Computed values

Formula, Space group, System, Theory, Remark, Result
4H-silicon carbide, P6_3mc, "titanium interstitial, 4H polytype, charge +1, spin 3/2, about C3v symmetry, nucleus: Si with 4 C at 1.86 to 1.97 Å and 1 Ti at 2.47 Å, 2.47 Å from the atom with the most spin, mean of 3 alike", r²SCAN on HSE06 geometries, -, Voronoi spin population of the atom 0.074 electrons
diamond cubic Si, Fd-3m, "B on Si's site next to Ga on Si's site, charge -1, spin 1/2, about C3v symmetry, nucleus: Si with 4 Si at 2.36 to 2.37 Å, 5.77 Å from the atom with the most spin, mean of 3 alike", HSE06, probably depends on the cell's size, Voronoi spin population of the atom 0.010 electrons; atomic p spin population ρp (PAW sphere) 0.004 electrons
monoclinic hafnium oxide, P2_1/c, "ruthenium replacing hafnium, charge -1, spin 1/2, about C1 symmetry, nucleus: Hf with 7 O at 2.04 to 2.24 Å, 3.15 Å from the atom with the most spin", HSE06, -, Voronoi spin population of the atom 0.001 electrons
β-Si3N4, P63/m, "interstitial Au, charge 0, spin 1/2, about C3h symmetry, nucleus: Si with 4 N at 1.72 to 1.75 Å, 3.09 Å from the atom with the most spin, mean of 6 alike", r²SCAN on HSE06 geometries, -, Voronoi spin population of the atom 0.001 electrons